Calculated properties

PBEsol run on monoclinic Ag4Ge2S4TeSe (space group Cm, monoclinic), -2% (001) biaxial strain (remark: doubtful: the gap is so narrow that the bands may be inverted) finished: hole effective mass m_h* harmonically averaged over directions = 0.680 mₑ
r2SCAN run on monoclinic Mg2Zn2S2TeSe (space group Pm, monoclinic) finished: onset of the high-absorption region (α ≥ 10/μm) = 3.829 eV, reflectance at 589 nm = 18.25 %, n at 589 nm = 2.492, optical extinction coefficient at a wavelength of 589 nm = 0.015, n at 193 nm = 2.413, optical extinction coefficient at a wavelength of 193 nm = 1.824
r2SCAN-L run on trigonal Ba2I3Br (space group P-3m1, trigonal) finished: volume = 39.6 Å3/atom
PBEsol run on Ca2TeF2 (space group P-3m1), -1.5% biaxial strain in the (11-20) plane, other dimensions held finished: conduction-band effective mass = 0.55 mₑ